First-principles data

| Crystal | Space group | Case | Method | Remark | Smallest-magnitude principal value of the ¹⁷O hyperfine tensor [MHz] | ¹⁷O A-tensor eigenvalue of intermediate magnitude [MHz] | ¹⁷O A-tensor eigenvalue of largest magnitude [MHz] | Core-polarization contribution to the ¹⁷O isotropic hyperfine coupling constant [MHz] |
|---|---|---|---|---|---|---|---|---|
| monoclinic ZrO2 | - | rhodium replacing zirconium, charge +1, spin 1, about C1 symmetry, nucleus: O with 1 Rh at 2.08 Å and 3 Zr at 2.18 to 2.32 Å, 2.08 Å from the atom with the most spin | HSE | - | -0.43 | 0.85 | -7.46 | 0.94 |
| polar orthorhombic HfO2 | Pca2_1 | pair made of yttrium replacing hafnium and silicon replacing hafnium, charge 0, spin 1/2, about C1 symmetry, nucleus: O with 2 Hf at 1.99 to 2.05 Å and 1 O at 2.19 Å, with the most spin | HSE | a lower, rearranged state exists; the electron may be partly the host's own | 50.5 | 52.4 | -240 | 83.5 |